First-principles data

ordered Sn$_{0.375}$Ge$_{0.625}$ [P$\bar{4}$3m] by r2SCAN meta-GGA (remark: metallic, and in good metals electrons carry most of the heat; the lattice part leaves out scattering by electrons, so may be too high) → directionally averaged lattice thermal conductivity κ$_{L}$ at 300 K 26.88 W/(m·K), isotopically pure lattice thermal conductivity κ$_{pure}$ at 300 K, averaged over x, y and z 29.14 W/(m·K)
Fe3Al [Fm-3m] by HSE06 hybrid DFT → volume per atom 13 Å^3/atom
H3OI [R3m] by HSE06+D3 (remark: without LO-TO splitting) → highest optical phonon frequency at Γ 3062 cm^-1
LaYSc2Au4Ga4 [C2/m] by vdW-DF2 → density of states N(E) averaged over approximately E$_{F}$ ± 0.4 eV 0.692 states/eV per atom
Nb$_{11}$Ru [Immm] by HSE06 hybrid DFT → ΔH$_{f}$ -0.1 eV per atom
In$_{2}$AgSn$_{2}$ [P$\bar{3}$m1] by DFT (PBEsol) → ΔH$_{f}$ 0.1 eV per atom
PtIn$_{2}$ [Fm$\bar{3}$m], -2.4% biaxial strain parallel to (111) by r2SCAN meta-GGA → lattice constant a 6.367 Å, mass per unit volume 10.95 g/cm3, mean distance to the closest neighbouring atom 2.742 Å, distance from platinum to the closest atom in its first coordination shell 2.742 Å, longest Pt–neighbour distance in the first coordination sphere 2.803 Å, strain along the (111) plane normal 2.883 % [measured: unstrained PtIn2 (C1 (fluorite or antifluorite type), Fm-3m): a = 6.35 Å; unstrained PtIn2 (damiaoite, Fm-3m): density 10.94 g/cm³ (given as specific gravity)]
TiW$_{2}$NbC$_{2}$ [Pm] by r2SCAN+rVV10 → volume per atom 13 Å^3/atom
Bi2O2Se [I4/mmm], +3% biaxial strain in the (110) plane, other dimensions held by PET-MAD-S 1.6 (machine-learned potential) → strain energy 18.49 meV atom⁻¹, mean in-plane stress σ$_{∥}$ (positive = tensile) 4.920 GPa
RbMgCuSe$_{2}$ [Cmme] by DFT (PBEsol) → ΔH$_{f}$ -0.9 eV per atom
In$_{4}$HfO$_{8}$ [C2/m] by r2SCAN+D3(BJ) → volume per atom 15 Å^3/atom
SrAg2Se2 [I4/mmm] by BLYP → frequency of the lowest Γ-point optical mode (negative values denote imaginary frequencies) 32.91 cm^-1